Calculated properties

We ran MACE-MPA-0+D3(BJ) (machine-learned potential) on monoclinic Cd1 Ge1 P1 Sb1 (Pc) (P1-ordered, unlike-pair fraction 50%) and found that its polycrystalline shear wave velocity is 1.424 km/s and its elastic Debye temperature θ_D is 161.4 K.
We ran DFT (r2SCAN) on tetragonal La1 Ni2 O4 (I4_1/a) and found that its polycrystalline shear wave velocity is 2.722 km/s and its elastic Debye temperature θ_D is 403.4 K.
When orthorhombic Ag2 Nb1 (Immm) (in the NbPt2 lattice) is calculated with hybrid DFT (HSE06), the polycrystalline shear wave velocity is 2.403 km/s and the elastic Debye temperature θ_D is 322.6 K.
When monoclinic Fe1 Mn1 Si2 Y1 (C2) is calculated with PET-OMat-S (machine-learned potential), the polycrystalline shear wave velocity is 3.472 km/s and the elastic Debye temperature θ_D is 463.8 K.
We ran DFT (r2SCAN) on tetragonal Bi3 Fe1 La2 Rh4 (P-4m2) (remark: not the ground state) and found that its polycrystalline shear wave velocity is 1.513 km/s and its elastic Debye temperature θ_D is 181.6 K.
When monoclinic Ag2 Ba2 S2 Se1 (C2/m) is calculated with DFT (PBEsol), the polycrystalline shear wave velocity is 1.906 km/s and the elastic Debye temperature θ_D is 210.8 K.
We ran DFT (PBEsol) on tetragonal Ni4 Pd3 Pt1 (I4/mmm) and found that its polycrystalline shear wave velocity is 2.692 km/s and its elastic Debye temperature θ_D is 385.2 K.
Measurements on CuInS2 (I-42d) find a Debye temperature of 264 K (bulk). When CuInS2 (Aem2) is calculated with MACE-MPA-0 (machine-learned potential), the polycrystalline shear wave velocity is 2.134 km/s and the elastic Debye temperature θ_D is 254.9 K.